First-principles data

With r²SCAN, we obtain for a neutral O vacancy defect in ZrAs2O7 in No. 4 a ΔM_tot per vacancy of 0.00 Bohr magnetons. With r²SCAN, we obtain for a neutral N vacancy defect in SrSiN2 in No. 14 a ΔM_tot per vacancy of 1 Bohr magnetons. Calculations on a neutral Cl vacancy in KTl2InCl4 in Imm2 with r2SCAN+rVV10 yield a ΔM_tot per vacancy of 0.00 Bohr magnetons. With r2SCAN+rVV10, we obtain for a neutral Se vacancy defect in Ag3NbSe4 in No. 215 a ΔM_tot per vacancy of 0.00 Bohr magnetons.